compound & space group & theory & remark & result \\
\hline
BaHoFe2O5 & Pmma & r²SCAN & - & Neel temperature without 4f moments 362 K; magnon bandwidth 83 meV; fastest magnon speed 32 km/s; slowest magnon speed 8.4 km/s \\
SmMn4Al8 & I4/mmm & r²SCAN & With all its spins parallel, the crystal lies 14 meV per spin above this order in r2SCAN, which is far less than in the model. So its spins don't follow the model, and none of these values can be relied on & Neel temperature without 4f moments 636 K; mean field temperature without 4f moments 893 K; Curie Weiss temperature without 4f moments -817 K; slowest magnon speed 48 km/s \\
PrCoSi & P4/nmm & r²SCAN & With all its spins parallel, the crystal lies 9.2 meV per spin above this order in r2SCAN, which is far less than in the model. So its spins don't follow the model, and none of these values can be relied on & Neel temperature without 4f moments 50 K; mean field temperature without 4f moments 80 K; Curie Weiss temperature without 4f moments -94 K; magnon bandwidth 453 meV; fastest magnon speed 120 km/s; slowest magnon speed 48 km/s \\
Pr2Mn3Sb4S12 & P-1 & r²SCAN & - & Neel temperature without 4f moments 58 K \\
SmCo2Ge2 & I4/mmm & r²SCAN & - & Neel temperature without 4f moments 142 K; mean field temperature without 4f moments 208 K; magnon bandwidth 217 meV; fastest magnon speed 89 km/s; slowest magnon speed 27 km/s \\